Computed values

When CsKI<sub>2</sub> (R-3m) is calculated with r2SCAN + SOC, the valence-band spin splitting is 0.00 meV, the spin-splitting parameter α of the valence band is 0.00 eV Å, the conduction band spin-splitting energy is 0.00 meV and the linear spin-splitting coefficient of the conduction band is 0.00 eV Å.
We ran r2SCAN + SOC on 84R-carborundum and found that its valence-band spin splitting is 0.00 meV and its conduction band spin-splitting energy is 0.00 meV.
When La3Ga3Al2SnO14 (P321) is calculated with r2SCAN + SOC, the valence-band spin splitting is 7 meV, the spin-splitting parameter α of the valence band is 0.06 eV Å and the conduction band spin-splitting energy is 0.00 meV.
When CaY<sub>2</sub>F<sub>8</sub> (Fmm2) is calculated with r2SCAN + SOC, the valence-band spin splitting is 9 meV and the conduction band spin-splitting energy is 0.00 meV.
We ran r2SCAN + SOC on Cs2ZnSiS4 (Fddd) and found that its valence-band spin splitting is 0.00 meV, its spin-splitting parameter α of the valence band is 0.00 eV Å, its conduction band spin-splitting energy is 0.00 meV and its linear spin-splitting coefficient of the conduction band is 0.00 eV Å.
We ran r2SCAN + SOC on RbNa<sub>2</sub>Cd<sub>2</sub>F<sub>7</sub> (I4/mmm) and found that its valence-band spin splitting is 0.00 meV, its spin-splitting parameter α of the valence band is 0.00 eV Å, its conduction band spin-splitting energy is 0.00 meV and its linear spin-splitting coefficient of the conduction band is 0.00 eV Å.
We ran r2SCAN + SOC on K<sub>2</sub>Sn<sub>2</sub>Se<sub>5</sub> (C2/c) and found that its valence-band spin splitting is 0.00 meV, its spin-splitting parameter α of the valence band is 0.00 eV Å, its conduction band spin-splitting energy is 0.00 meV and its linear spin-splitting coefficient of the conduction band is 0.00 eV Å.
We ran r2SCAN + SOC on Rb<sub>5</sub>AuO<sub>2</sub>Te (P4/mmm) and found that its valence-band spin splitting is 0.00 meV, its spin-splitting parameter α of the valence band is 0.00 eV Å, its conduction band spin-splitting energy is 0.00 meV and its linear spin-splitting coefficient of the conduction band is 0.00 eV Å.
We ran r2SCAN + SOC on BaCuAs (P-6m2) and found that its valence-band spin splitting is 0.00 meV and its conduction band spin-splitting energy is 42 meV.
We ran r2SCAN + SOC on BiTaO4 (Cm) and found that its valence-band spin splitting is 5 meV, its conduction band spin-splitting energy is 91 meV and its linear spin-splitting coefficient of the conduction band is 0.60 eV Å.
We ran r2SCAN + SOC on C<sub>8</sub>H<sub>9</sub>N<sub>3</sub>O<sub>3</sub> (P2<sub>1</sub>) and found that its valence-band spin splitting is 0.00 meV and its conduction band spin-splitting energy is 0.00 meV.
When SrBiTaO<sub>6</sub> (P-31c) is calculated with r2SCAN + SOC, the valence-band spin splitting is 0.00 meV, the spin-splitting parameter α of the valence band is 0.00 eV Å, the conduction band spin-splitting energy is 0.00 meV and the linear spin-splitting coefficient of the conduction band is 0.00 eV Å.
We ran r2SCAN + SOC on crocoite (lead(II) chromate) and found that its valence-band spin splitting is 0.00 meV, its spin-splitting parameter α of the valence band is 0.00 eV Å, its conduction band spin-splitting energy is 0.00 meV and its linear spin-splitting coefficient of the conduction band is 0.00 eV Å.
We ran r2SCAN + SOC on Cd<sub>2</sub>(PO<sub>4</sub>)(OH) (P-1) and found that its valence-band spin splitting is 0.00 meV, its spin-splitting parameter α of the valence band is 0.00 eV Å, its conduction band spin-splitting energy is 0.00 meV and its linear spin-splitting coefficient of the conduction band is 0.00 eV Å.
We ran r2SCAN + SOC on (NH4)2HPO4 (P21/c) and found that its valence-band spin splitting is 0.00 meV, its spin-splitting parameter α of the valence band is 0.00 eV Å, its conduction band spin-splitting energy is 0.00 meV and its linear spin-splitting coefficient of the conduction band is 0.00 eV Å.
When Y<sub>2</sub>Mg<sub>3</sub>UN<sub>6</sub> (C2/m) is calculated with r2SCAN + SOC, the valence-band spin splitting is 0.00 meV, the spin-splitting parameter α of the valence band is 0.00 eV Å, the conduction band spin-splitting energy is 0.00 meV and the linear spin-splitting coefficient of the conduction band is 0.00 eV Å.
We ran r2SCAN + SOC on K4HBrCl2 (P2/m) and found that its valence-band spin splitting is 0.00 meV, its spin-splitting parameter α of the valence band is 0.00 eV Å, its conduction band spin-splitting energy is 0.00 meV and its linear spin-splitting coefficient of the conduction band is 0.00 eV Å.
When C<sub>5</sub>H<sub>6</sub>O<sub>3</sub> (P2<sub>1</sub>2<sub>1</sub>2<sub>1</sub>) is calculated with r2SCAN + SOC, the valence-band spin splitting is 1 meV and the conduction band spin-splitting energy is 0.00 meV.
When RbBe2Br5 (C2) is calculated with r2SCAN + SOC, the valence-band spin splitting is 10 meV, the spin-splitting parameter α of the valence band is 0.15 eV Å and the conduction band spin-splitting energy is 0.00 meV.
When Sr<sub>2</sub>RhSbO<sub>6</sub> (P2<sub>1</sub>/c) is calculated with r2SCAN + SOC, the valence-band spin splitting is 0.00 meV, the spin-splitting parameter α of the valence band is 0.00 eV Å, the conduction band spin-splitting energy is 0.00 meV and the linear spin-splitting coefficient of the conduction band is 0.00 eV Å.
We ran r2SCAN + SOC on Cs3TaF8 (P63mc) and found that its valence-band spin splitting is 0.00 meV and its conduction band spin-splitting energy is 0.00 meV.
We ran r2SCAN + SOC on Ba<sub>4</sub>AlNbO<sub>8</sub> (P2<sub>1</sub>/c) and found that its valence-band spin splitting is 0.00 meV, its spin-splitting parameter α of the valence band is 0.00 eV Å, its conduction band spin-splitting energy is 0.00 meV and its linear spin-splitting coefficient of the conduction band is 0.00 eV Å.
We ran r2SCAN + SOC on Ba<sub>2</sub>Zn<sub>2</sub>O<sub>2</sub>TeSe (P3m1) and found that its valence-band spin splitting is 0.00 meV, its conduction band spin-splitting energy is 0.00 meV and its linear spin-splitting coefficient of the conduction band is 0.13 eV Å.
When Cs<sub>2</sub>HgBr<sub>3</sub>Cl (Immm) is calculated with r2SCAN + SOC, the valence-band spin splitting is 0.00 meV, the spin-splitting parameter α of the valence band is 0.00 eV Å, the conduction band spin-splitting energy is 0.00 meV and the linear spin-splitting coefficient of the conduction band is 0.00 eV Å.
We ran r2SCAN + SOC on potassium metaperiodate (I4<sub>1</sub>/a) and found that its valence-band spin splitting is 0.00 meV, its spin-splitting parameter α of the valence band is 0.00 eV Å, its conduction band spin-splitting energy is 0.00 meV and its linear spin-splitting coefficient of the conduction band is 0.00 eV Å.
When Y<sub>4</sub>N<sub>2</sub>S<sub>3</sub> (Pnnm) is calculated with r2SCAN + SOC, the valence-band spin splitting is 0.00 meV, the spin-splitting parameter α of the valence band is 0.00 eV Å, the conduction band spin-splitting energy is 0.00 meV and the linear spin-splitting coefficient of the conduction band is 0.00 eV Å.
When SrAg<sub>2</sub>SiSeS<sub>3</sub> (P1) is calculated with r2SCAN + SOC, the valence-band spin splitting is 0.00 meV, the conduction band spin-splitting energy is 0.00 meV and the linear spin-splitting coefficient of the conduction band is 0.05 eV Å.
We ran r2SCAN + SOC on Bi14PdBr16 (P-1) and found that its valence-band spin splitting is 0.00 meV, its spin-splitting parameter α of the valence band is 0.00 eV Å, its conduction band spin-splitting energy is 0.00 meV and its linear spin-splitting coefficient of the conduction band is 0.00 eV Å.
We ran r2SCAN + SOC on As<sub>2</sub>Te<sub>2</sub>O<sub>9</sub> (Cc) and found that its valence-band spin splitting is 0.00 meV, its conduction band spin-splitting energy is 19 meV and its linear spin-splitting coefficient of the conduction band is 0.33 eV Å.
We ran r2SCAN + SOC on C8H19AlCl2N2 (P21) and found that its valence-band spin splitting is 0.00 meV and its conduction band spin-splitting energy is 0.00 meV.
We ran r2SCAN + SOC on C<sub>18</sub>H<sub>9</sub>BBrF<sub>2</sub>N<sub>3</sub> (P-1) and found that its valence-band spin splitting is 0.00 meV, its spin-splitting parameter α of the valence band is 0.00 eV Å, its conduction band spin-splitting energy is 0.00 meV and its linear spin-splitting coefficient of the conduction band is 0.00 eV Å.
When CH<sub>3</sub>Cl (Cmc2<sub>1</sub>) is calculated with r2SCAN + SOC, the valence-band spin splitting is 11 meV and the conduction band spin-splitting energy is 5 meV.